| crystal | symmetry | method | remark | result |
|---|---|---|---|---|
| RbLiPbSe2 | C2/m | r2SCAN+SOC | - | valence-band spin splitting 0.00 meV; valence-band linear Rashba/Dresselhaus spin-splitting coefficient 0.00 eV Å; spin-splitting energy ΔE (CB) 0.00 meV; conduction band spin splitting parameter αc 0.00 eV Å |
| alpha-SrCr2O4 | - | r2SCAN+U | - | average Bader volume of Sr 18.1 Å3; average Bader volume of Cr 7.7 Å3; average Bader volume of O 13.6 Å3 |
| TaMo2B4 | Immm | r²SCAN | - | electron occupation of the 5d subshell per tantalum atom 3.9; centroid of the occupied Ta 5d PDOS (EF = 0) -4.87 eV; electron occupation of the 4d subshell per molybdenum atom 5.1; centroid of the occupied Mo 4d PDOS (EF = 0) -3.80 eV; electron occupation of the 2p subshell per boron atom 2.5; centroid of the occupied B 2p PDOS (EF = 0) -5.98 eV |
| Rb3BiCd2O6 | C2/m | r²SCAN | - | heat of formation -1.36 eV per atom |
| CaZr4O9 | C2/m | r²SCAN | - | electron effective mass along b 0.55 m_0; electron mass parallel to the c-axis 2.3 m_0 |
| Sc2CoAl3 | P63/mmc | r²SCAN | - | μ_0M_s 0.026 T; spin polarisation at the Fermi level -7 % |
| Dy2S2ICl | Pmm2 | r2SCAN+rVV10 shifted to the HSE06 gap | 4f levels left out | photon energy hν at the 1 per micron onset of direct absorption 3.75 eV; theoretical excess of the optical onset over the energy gap 0.20 eV; photon energy hν at the 10 per micron onset of direct absorption 4.10 eV; direct absorption coefficient at 589 nm 0.00 per μm; ideal solar cell efficiency η (thickness L = 0.5 μm, direct absorption) 0.6 % |
| Ti2MnPt | P4/mmm | r²SCAN | - | avg. Bader charge (Ti) 1.35 e; avg. Bader charge (Mn) -1.04 e; avg. Bader charge (Pt) -1.67 e |
| RbVBP2O8(OH) | P21/c | HSE06 | - | theoretical smallest valence-to-conduction band separation at the same k-point 3.28 eV |
| C10H8CuN2O6V2 | P-1 | r2SCAN+rVV10 | - | electron occupation of the 2p subshell per nitrogen atom 3.6; occupied N 2p band center relative to the valence band maximum -5.16 eV; electron occupation of the 1s subshell per hydrogen atom 0.7; occupied H 1s band center relative to the valence band maximum -6.19 eV; electron occupation of the 3d subshell per copper atom 9.2; occupied Cu 3d band center relative to the valence band maximum -2.13 eV |
| Hf6Ni2S | C2/m | r²SCAN | - | imaginary part of the interband dielectric function at 0.5 eV 67; imaginary part of the interband dielectric function at 0.75 eV 45; imaginary part of the interband dielectric function at 1 eV 36; imaginary part of the interband dielectric function at 1.25 eV 27; imaginary part of the interband dielectric function at 1.5 eV 22; imaginary part of the interband dielectric function at 2 eV 18 |
| La2CrNi3As4 | P-4m2 | r²SCAN | - | Vzz(La) 0.33 ×10²¹ V/m²; La quadrupolar asymmetry parameter ηQ 0.35; unsigned quadrupole coupling constant (QCC) of La 1.66 MHz; highest ν_NQR(La) 0.350 MHz; Vzz(Cr) 0.41 ×10²¹ V/m²; Cr quadrupolar asymmetry parameter ηQ 0.00 |
| TlTaS3 | Pnma | r²SCAN | - | conduction-band density-of-states effective mass 2.1 m_0; effective density of states in the conduction band at room temperature 7.4e+19 per cm³; energy distance from the lowest conduction band to the next 0.00 eV; effective hole mass 1.3 m_0; density-of-states mass md* for holes 1.6 m_0; valence-band effective DOS at room temperature 5.2e+19 per cm³ |
| C14H10O10 | P-1 | r2SCAN+rVV10 | - | effective mass mn* for electrons 6° away from the a axis 1.5 m_0; conduction-band effective mass 17° off the ac-plane normal 2.2 m_0; effective electron mass at 6° to the ab-plane normal 16 m_0 |
| CuMgTi(PO4)3 | R3c | r²SCAN | - | conduction-band density-of-states effective mass 17 m_0; effective density of states in the conduction band at room temperature 1.7e+21 per cm³; separation between the lowest conduction band and the next one of the same spin 0.00 eV; effective hole mass 2.8 m_0; density-of-states mass md* for holes 3.2 m_0; valence-band effective DOS at room temperature 1.4e+20 per cm³ |
| vacancy-ordered double perovskite (NH4)2TeBr6 | - | r2SCAN+rVV10 | - | heat of formation -0.55 eV per atom |
| CuSe2Br | P21/c | r2SCAN+rVV10 | - | average Bader volume of Cu 14.6 Å3; average Bader volume of Se 26.6 Å3; average Bader volume of Br 32.3 Å3 |
| Fr5HI4 | I4 | r2SCAN+rVV10 | - | Vzz(H) -0.011 ×10²¹ V/m²; H quadrupolar asymmetry parameter ηQ 0.00; unsigned quadrupole coupling constant (QCC) of H 0.0008 MHz; highest ν_NQR(H) 0.0006 MHz; Vzz(I) -1.95 ×10²¹ V/m²; I quadrupolar asymmetry parameter ηQ 0.78 |
| SrMg6Zn4 | P-6m2 | r²SCAN | - | theoretical bandgap 0.00 eV |
| Sr3ZnAl4 | Pmmn | r²SCAN | - | V/N 28.1 Å³/atom |
| Sc2Pd4Au3 | C2/m | r²SCAN | - | wavelength at the reflectance minimum 670 nm; dip reflectivity R_dip 48 % |
| NaCaMn3Si5O14(OH) | P-1 | r2SCAN+U | - | avg. Bader charge (Na) 0.89 e; avg. Bader charge (Ca) 1.64 e; avg. Bader charge (Mn) 1.58 e; avg. Bader charge (H) 0.65 e; avg. Bader charge (Si) 3.32 e; avg. Bader charge (O) -1.63 e |
| Rb2KZn2F7 | I4/mmm | r²SCAN | - | NN Zn–F separation 2.01 Å; NN Rb–F separation 2.84 Å; NN K–F separation 2.85 Å |
| Sr2Pd | Pnma | r²SCAN | metallic, and in good metals electrons carry most of the heat | B/G ratio 3.14; longitudinal sound velocity 2.98 km s⁻¹; shear-wave speed cs 1.41 km s⁻¹; average sound velocity 1.58 km s⁻¹; θD 148 K; theoretical minimum κL 0.32 W/mK |